Calculated properties

a free-standing (010) film of 6 cation layers cut from polar orthorhombic (Pca21) ZrO2, polar axis c, 2×1 cell, bare, doped with 1 Ge for Zr per 54 Å² cell, dopants in the middle layers | r²SCAN+rVV10 (remark: not checked against measurements) | E_sol (from rutile GeO2, releasing m-ZrO2) 0.278 eV per Ge | size of the change in the vacuum-level discontinuity caused by doping 0.19 eV